DFT results

vdW-DF gives intermetallic HfRuNiZn [No. 47] a DOS near E_F (about ±0.2 eV) of 0.197 states/eV per atom and a mean Fermi speed of 4.448 10⁵ m/s.
r²SCAN gives ReO3-type TiF3 a DOS near E_F (about ±0.2 eV) of 0.571 states/eV per atom, a mean Fermi speed of 2.509 10⁵ m/s, a near-E_F spin polarization of 100 % and a largest atomic spin magnetic moment of 0.794 μB.
HSE06 gives intermetallic HfZrBi [No. 139] a DOS near E_F (about ±0.2 eV) of 0.557 states/eV per atom.
PBEsol gives intermetallic SrMgZn3 [No. 119] a DOS near E_F (about ±0.2 eV) of 0.536 states/eV per atom, a free-carrier plasma energy averaged over all directions of 6.280 eV, an ω_p (basal plane) of 6.392 eV, an intraband plasma frequency ω_p (E ∥ c) of 6.049 eV, a (ρλ)_avg over directions of 9.989 10⁻¹⁶ Ω m² and a ρλ figure of merit for basal-plane transport of 9.275 10⁻¹⁶ Ω m².
r2SCAN+rVV10 predicts that CoTeI [No. 59] (+2.4% uniaxial strain along [100], other dimensions held) has a DOS near E_F (about ±0.2 eV) of 0.332 states/eV per atom, an energy difference ΔE with respect to the unstrained lattice of 5.897 meV/atom and a uniaxial tensile stress (negative in compression) of 2.949 GPa.
vdW-DF-C09 gives titanium vanadium molybdenum oxide (TiVMo2O6) [No. 146] (+3.6% biaxial strain in the (0001) plane) (remark: doubtful: the cells may be in different spin or electronic states, so their differences needn't come from the stated change) a DOS near E_F (about ±0.2 eV) of 0.810 states/eV per atom, a near-E_F spin polarization of 22.89 % and a largest atomic spin magnetic moment of 1.409 μB.
mBEEF predicts that calcium copper germanide (CaCuGe) [No. 187] (on the lattice of SrCuGe) has a DOS near E_F (about ±0.2 eV) of 0.484 states/eV per atom and a mean Fermi speed of 6.188 10⁵ m/s.
HSE06 predicts that niobium vanadium nitride (NbVN2) [No. 156] has a DOS near E_F (about ±0.2 eV) of 0.204 states/eV per atom, a mean Fermi speed of 4.216 10⁵ m/s, a G_Hill of 59.16 GPa, an E_Hill of 165.0 GPa, a C11 of 311.4 GPa and a C12 of 200.4 GPa.
PBEsol+SOC gives LiPr2O3H [No. 71] a DOS near E_F (about ±0.2 eV) of 2.048 states/eV per atom, a largest atomic spin magnetic moment of 1.828 μB and a maximum on-site orbital magnetic moment (absolute value) of 1.666 μB.
r2SCAN+rVV10 predicts that intermetallic Ta5Nb [No. 123] has a DOS near E_F (about ±0.2 eV) of 1.319 states/eV per atom.
PBEsol gives iron hafnium silicide (Fe4HfSi3) [No. 123] (-3% biaxial strain in the (001) plane) (remark: doubtful: the average over energy may be far from the value at the Fermi level itself, and can even change the other way) a DOS near E_F (about ±0.2 eV) of 0.367 states/eV per atom.
r2SCAN+rVV10 predicts that intermetallic Fe2Co2Al [No. 166] has a DOS near E_F (about ±0.2 eV) of 0.422 states/eV per atom, a near-E_F spin polarization of -26.32 % and a largest atomic spin magnetic moment of 2.840 μB.
MN15-L gives intermetallic NbPtAl2 [No. 123] (-0.75% uniaxial strain along [001]) a DOS near E_F (about ±0.2 eV) of 0.425 states/eV per atom and a mean Fermi speed of 4.758 10⁵ m/s.
optPBE-vdW predicts that intermetallic Mg3RhCd2 [No. 123] has a DOS near E_F (about ±0.2 eV) of 0.343 states/eV per atom.
PBEsol gives hafnium carbide (Hf3C2) [No. 164] (on the lattice of Sc3C2) a DOS near E_F (about ±0.2 eV) of 0.595 states/eV per atom.
HSE06 gives intermetallic In3Au4Sn [No. 229] (on the lattice of Mg3Au4Sn) a DOS near E_F (about ±0.2 eV) of 0.335 states/eV per atom.
HSE06 predicts that Cr3Si-type Ti3Pt has a DOS near E_F (about ±0.2 eV) of 0.889 states/eV per atom.
r2SCAN+rVV10 predicts that intermetallic Ta2Ni3Ir [No. 166] (on the lattice of Ta2CoNi3) has a DOS near E_F (about ±0.2 eV) of 0.982 states/eV per atom.
N12 predicts that intermetallic ScAu4Zn3 [No. 123] (on the lattice of TiAu4Zn3) has a DOS near E_F (about ±0.2 eV) of 0.346 states/eV per atom.
r²SCAN gives intermetallic W2IrNi [No. 25] (+1.5% uniaxial strain along [100]) a DOS near E_F (about ±0.2 eV) of 0.616 states/eV per atom, a mean Fermi speed of 4.401 10⁵ m/s, an energy difference ΔE with respect to the unstrained lattice of 4.438 meV/atom and a uniaxial tensile stress (negative in compression) of 6.783 GPa.
r²SCAN predicts that molybdenum phosphide (MoP) [No. 187] (+2% biaxial strain in the (11-20) plane, other dimensions held) has a DOS near E_F (about ±0.2 eV) of 0.394 states/eV per atom, a mean Fermi speed of 6.124 10⁵ m/s, a free-carrier plasma energy averaged over all directions of 5.305 eV, a (ρλ)_avg over directions of 11.82 10⁻¹⁶ Ω m², an energy difference ΔE with respect to the unstrained lattice of 20.19 meV/atom and an average in-plane stress (tensile positive) of 10.72 GPa.
rev-vdW-DF2 predicts that Zr3SSeTe4 [No. 156] has a DOS near E_F (about ±0.2 eV) of 0.251 states/eV per atom.
PBEsol predicts that intermetallic V4Mo3 [No. 166] has a DOS near E_F (about ±0.2 eV) of 0.846 states/eV per atom, a G_Hill of 68.82 GPa, an E_Hill of 188.0 GPa, a C11 of 318.2 GPa, a C12 of 183.2 GPa and a C13 of 198.2 GPa.
PBEsol gives PtSi2 [Fm-3m] a DOS near E_F (about ±0.2 eV) of 0.297 states/eV per atom, a mean Fermi speed of 6.537 10⁵ m/s, a free-carrier plasma energy averaged over all directions of 5.135 eV and a (ρλ)_avg over directions of 15.40 10⁻¹⁶ Ω m².